Computed values

Q: What does r²SCAN give for Sr3Zn2Sn4 (space group C2/m)?
A: The ħω_p (intraband, unscreened) is 2.09 eV, the minimum principal-axis bare plasma energy ħω_p,min is 1.22 eV, the lowest plasmon excitation energy is 11.49 eV, the percentage of solar radiation absorbed by an opaque slab is 53 %, the T_lum (film thickness 10 nm) is 22 % and the spectral width of the indefinite-permittivity range is 0.00 eV.

Task: estimate the r2SCAN+rVV10 result for Y4Sb3Te (space group Pm-3m, cubic).
Answer: ħω_p (intraband, unscreened) 3.43 eV, lowest plasmon excitation energy 15.22 eV, percentage of solar radiation absorbed by an opaque slab 63 %, T_lum (film thickness 10 nm) 41 % and average interband ε₂ between 800 and 2500 nm 4.5

Task: estimate the r²SCAN result for La3Cu2Ag4 (space group C2/m).
Answer: ħω_p (intraband, unscreened) 4.53 eV, minimum principal-axis bare plasma energy ħω_p,min 3.80 eV, lowest plasmon excitation energy 10.81 eV, −Re(ε)/Im(ε) at a wavelength of 633 nm 1.3, percentage of solar radiation absorbed by an opaque slab 32 % and T_lum (film thickness 10 nm) 45 %

Q: What does r²SCAN give for Hf3Ru4Ga (space group R-3m, rhombohedral)?
A: The ħω_p (intraband, unscreened) is 3.99 eV, the minimum principal-axis bare plasma energy ħω_p,min is 3.91 eV, the lowest plasmon excitation energy is 15.39 eV, the percentage of solar radiation absorbed by an opaque slab is 50 %, the T_lum (film thickness 10 nm) is 24 % and the spectral width of the indefinite-permittivity range is 0.00 eV.

Task: estimate the r²SCAN result for ZrNiGa (space group P-62m, hexagonal).
Answer: ħω_p (intraband, unscreened) 2.86 eV, minimum principal-axis bare plasma energy ħω_p,min 0.90 eV, lowest plasmon excitation energy 16.35 eV, percentage of solar radiation absorbed by an opaque slab 45 %, T_lum (film thickness 10 nm) 16 % and spectral width of the indefinite-permittivity range 0.36 eV

Q: What does r²SCAN give for La2PdPt3Al4 (space group P-4m2, tetragonal)?
A: The ħω_p (intraband, unscreened) is 4.18 eV, the minimum principal-axis bare plasma energy ħω_p,min is 2.55 eV, the lowest plasmon excitation energy is 13.88 eV, the −Re(ε)/Im(ε) at a wavelength of 633 nm is 0.60, the percentage of solar radiation absorbed by an opaque slab is 37 % and the T_lum (film thickness 10 nm) is 36 %.

Q: What does r²SCAN give for HfZr2TaN4 (space group P2/m, monoclinic)?
A: The ħω_p (intraband, unscreened) is 8.39 eV, the minimum principal-axis bare plasma energy ħω_p,min is 7.74 eV, the lowest plasmon excitation energy is 3.67 eV, the above-plasmon transparency window width is 0.00 eV, the −Re(ε)/Im(ε) at a wavelength of 633 nm is 5.6 and the percentage of solar radiation absorbed by an opaque slab is 10 %.

Task: estimate the r²SCAN result for Ca2Zn3Si (space group Fmmm, orthorhombic).
Answer: ħω_p (intraband, unscreened) 3.45 eV, minimum principal-axis bare plasma energy ħω_p,min 3.36 eV, lowest plasmon excitation energy 12.74 eV, −Re(ε)/Im(ε) at a wavelength of 633 nm 0.33, percentage of solar radiation absorbed by an opaque slab 40 % and T_lum (film thickness 10 nm) 30 %

Q: What does r²SCAN give for ScCoNiSi2 (space group I-4m2, tetragonal)?
A: The ħω_p (intraband, unscreened) is 4.96 eV, the minimum principal-axis bare plasma energy ħω_p,min is 4.34 eV, the lowest plasmon excitation energy is 18.41 eV, the −Re(ε)/Im(ε) at a wavelength of 633 nm is 0.15, the percentage of solar radiation absorbed by an opaque slab is 45 % and the T_lum (film thickness 10 nm) is 40 %.

Task: estimate the r²SCAN result for ordered Ta1.5Nb1.5Ir (space group Pmm2, orthorhombic).
Answer: ħω_p (intraband, unscreened) 3.98 eV, percentage of solar radiation absorbed by an opaque slab 35 %, T_lum (film thickness 10 nm) 11 % and average interband ε₂ between 800 and 2500 nm 57

Task: estimate the r²SCAN result for Sr3Zn3Bi (space group P63/m, hexagonal).
Answer: ħω_p (intraband, unscreened) 3.02 eV, minimum principal-axis bare plasma energy ħω_p,min 0.67 eV, lowest plasmon excitation energy 10.74 eV, −Re(ε)/Im(ε) at a wavelength of 633 nm 0.15, percentage of solar radiation absorbed by an opaque slab 45 % and T_lum (film thickness 10 nm) 32 %

Q: What does r²SCAN give for Pr3Pt2 (space group R-3, rhombohedral)?
A: The ħω_p (intraband, unscreened) is 2.09 eV, the lowest plasmon excitation energy is 11.45 eV, the −Re(ε)/Im(ε) at a wavelength of 633 nm is 0.40, the percentage of solar radiation absorbed by an opaque slab is 40 %, the T_lum (film thickness 10 nm) is 31 % and the spectral width of the indefinite-permittivity range is 0.00 eV.

Task: estimate the r²SCAN result for ordered NiSb0.5As0.5 (space group Pbcm, orthorhombic).
Answer: ħω_p (intraband, unscreened) 5.85 eV, minimum principal-axis bare plasma energy ħω_p,min 5.76 eV, lowest plasmon excitation energy 18.65 eV, −Re(ε)/Im(ε) at a wavelength of 633 nm 0.70, percentage of solar radiation absorbed by an opaque slab 34 % and T_lum (film thickness 10 nm) 35 %

Q: What does r²SCAN give for YGaSn (space group I41md, tetragonal)?
A: The ħω_p (intraband, unscreened) is 4.17 eV, the minimum principal-axis bare plasma energy ħω_p,min is 3.89 eV, the lowest plasmon excitation energy is 13.53 eV, the −Re(ε)/Im(ε) at a wavelength of 633 nm is 0.21, the percentage of solar radiation absorbed by an opaque slab is 42 % and the T_lum (film thickness 10 nm) is 30 %.

Q: What does r²SCAN give for V6AlSn (space group Pm-3, cubic)?
A: The ħω_p (intraband, unscreened) is 2.00 eV, the lowest plasmon excitation energy is 18.63 eV, the percentage of solar radiation absorbed by an opaque slab is 42 %, the T_lum (film thickness 10 nm) is 16 % and the average interband ε₂ between 800 and 2500 nm is 42.

Task: estimate the r²SCAN result for YbNi4Tl (space group F-43m, cubic).
Answer: ħω_p (intraband, unscreened) 3.10 eV, lowest plasmon excitation energy 9.63 eV, −Re(ε)/Im(ε) at a wavelength of 633 nm 0.65, percentage of solar radiation absorbed by an opaque slab 39 %, T_lum (film thickness 10 nm) 35 % and average interband ε₂ between 800 and 2500 nm 53

Q: What does r²SCAN give for Ru2NbGa (space group P4/mmm, tetragonal)?
A: The ħω_p (intraband, unscreened) is 3.86 eV, the minimum principal-axis bare plasma energy ħω_p,min is 2.20 eV, the lowest plasmon excitation energy is 14.03 eV, the percentage of solar radiation absorbed by an opaque slab is 45 %, the T_lum (film thickness 10 nm) is 12 % and the spectral width of the indefinite-permittivity range is 0.00 eV.

Q: What does r²SCAN give for BaIrSn5 (space group P4/mmm, tetragonal)?
A: The ħω_p (intraband, unscreened) is 3.53 eV, the minimum principal-axis bare plasma energy ħω_p,min is 3.33 eV, the lowest plasmon excitation energy is 12.83 eV, the percentage of solar radiation absorbed by an opaque slab is 39 %, the T_lum (film thickness 10 nm) is 18 % and the spectral width of the indefinite-permittivity range is 0.00 eV.

Task: estimate the r²SCAN result for Ag12ZnAl3 (space group P4/mmm, tetragonal).
Answer: ħω_p (intraband, unscreened) 7.75 eV, minimum principal-axis bare plasma energy ħω_p,min 7.38 eV, −Re(ε)/Im(ε) at a wavelength of 633 nm 1.5, percentage of solar radiation absorbed by an opaque slab 17 %, T_lum (film thickness 10 nm) 37 % and spectral width of the indefinite-permittivity range 0.00 eV

Q: What does r²SCAN give for Zr2FeAg (space group P4/mmm)?
A: The ħω_p (intraband, unscreened) is 4.16 eV, the minimum principal-axis bare plasma energy ħω_p,min is 3.28 eV, the lowest plasmon excitation energy is 13.06 eV, the percentage of solar radiation absorbed by an opaque slab is 42 %, the T_lum (film thickness 10 nm) is 27 % and the spectral width of the indefinite-permittivity range is 0.00 eV.

Q: What does r²SCAN give for MgNi2Ga5 (space group Immm)?
A: The ħω_p (intraband, unscreened) is 5.54 eV, the minimum principal-axis bare plasma energy ħω_p,min is 5.19 eV, the lowest plasmon excitation energy is 14.71 eV, the −Re(ε)/Im(ε) at a wavelength of 633 nm is 0.25, the percentage of solar radiation absorbed by an opaque slab is 34 % and the T_lum (film thickness 10 nm) is 21 %.

Task: estimate the r²SCAN result for Ca3Ni2Zn7 (space group R-3m, rhombohedral).
Answer: ħω_p (intraband, unscreened) 3.99 eV, minimum principal-axis bare plasma energy ħω_p,min 3.76 eV, lowest plasmon excitation energy 11.86 eV, −Re(ε)/Im(ε) at a wavelength of 633 nm 0.64, percentage of solar radiation absorbed by an opaque slab 30 % and T_lum (film thickness 10 nm) 28 %

Q: What does r²SCAN give for LaPt2Al2 (space group I4/mmm, tetragonal)?
A: The ħω_p (intraband, unscreened) is 5.73 eV, the minimum principal-axis bare plasma energy ħω_p,min is 4.04 eV, the lowest plasmon excitation energy is 14.08 eV, the −Re(ε)/Im(ε) at a wavelength of 633 nm is 1.1, the percentage of solar radiation absorbed by an opaque slab is 34 % and the T_lum (film thickness 10 nm) is 43 %.

Q: What does r²SCAN give for Ti2RuIr (space group Fm-3m, cubic)?
A: The ħω_p (intraband, unscreened) is 4.47 eV, the lowest plasmon excitation energy is 11.58 eV, the percentage of solar radiation absorbed by an opaque slab is 44 %, the T_lum (film thickness 10 nm) is 16 % and the average interband ε₂ between 800 and 2500 nm is 24.

Task: estimate the r²SCAN result for HfNi4Ga (space group F-43m).
Answer: ħω_p (intraband, unscreened) 3.22 eV, lowest plasmon excitation energy 16.33 eV, percentage of solar radiation absorbed by an opaque slab 40 %, T_lum (film thickness 10 nm) 22 % and average interband ε₂ between 800 and 2500 nm 45

Q: What does r²SCAN give for CaRhP (space group I41md, tetragonal)?
A: The ħω_p (intraband, unscreened) is 3.35 eV, the minimum principal-axis bare plasma energy ħω_p,min is 3.16 eV, the lowest plasmon excitation energy is 15.70 eV, the −Re(ε)/Im(ε) at a wavelength of 633 nm is 0.21, the percentage of solar radiation absorbed by an opaque slab is 45 % and the T_lum (film thickness 10 nm) is 32 %.

Q: What does r²SCAN give for Ba2Ag3Sn6 (space group P-62m, hexagonal)?
A: The ħω_p (intraband, unscreened) is 2.98 eV, the minimum principal-axis bare plasma energy ħω_p,min is 2.64 eV, the lowest plasmon excitation energy is 11.35 eV, the −Re(ε)/Im(ε) at a wavelength of 633 nm is 0.23, the percentage of solar radiation absorbed by an opaque slab is 39 % and the T_lum (film thickness 10 nm) is 21 %.

Q: What does r²SCAN give for Ti3Au4In (space group P4/mmm, tetragonal)?
A: The ħω_p (intraband, unscreened) is 4.19 eV, the minimum principal-axis bare plasma energy ħω_p,min is 3.54 eV, the lowest plasmon excitation energy is 11.62 eV, the −Re(ε)/Im(ε) at a wavelength of 633 nm is 0.20, the percentage of solar radiation absorbed by an opaque slab is 42 % and the T_lum (film thickness 10 nm) is 29 %.

Task: estimate the r²SCAN result for SrScPd2Al4 (space group Amm2, orthorhombic).
Answer: ħω_p (intraband, unscreened) 3.74 eV, minimum principal-axis bare plasma energy ħω_p,min 3.35 eV, lowest plasmon excitation energy 13.85 eV, −Re(ε)/Im(ε) at a wavelength of 633 nm 0.07, percentage of solar radiation absorbed by an opaque slab 41 % and T_lum (film thickness 10 nm) 25 %

Task: estimate the r²SCAN result for Y2PtAuAl4 (space group Amm2).
Answer: ħω_p (intraband, unscreened) 3.51 eV, minimum principal-axis bare plasma energy ħω_p,min 2.42 eV, lowest plasmon excitation energy 15.08 eV, percentage of solar radiation absorbed by an opaque slab 46 %, T_lum (film thickness 10 nm) 20 % and spectral width of the indefinite-permittivity range 0.00 eV

Q: What does r²SCAN give for LaMgIrZn2 (space group Imm2, orthorhombic)?
A: The ħω_p (intraband, unscreened) is 4.46 eV, the minimum principal-axis bare plasma energy ħω_p,min is 4.14 eV, the lowest plasmon excitation energy is 12.83 eV, the −Re(ε)/Im(ε) at a wavelength of 633 nm is 0.46, the percentage of solar radiation absorbed by an opaque slab is 35 % and the T_lum (film thickness 10 nm) is 27 %.

Task: estimate the r²SCAN result for Ca3LaSi8 (space group P-4m2, tetragonal).
Answer: ħω_p (intraband, unscreened) 3.64 eV, minimum principal-axis bare plasma energy ħω_p,min 2.00 eV, lowest plasmon excitation energy 14.87 eV, −Re(ε)/Im(ε) at a wavelength of 633 nm 0.10, percentage of solar radiation absorbed by an opaque slab 42 % and T_lum (film thickness 10 nm) 32 %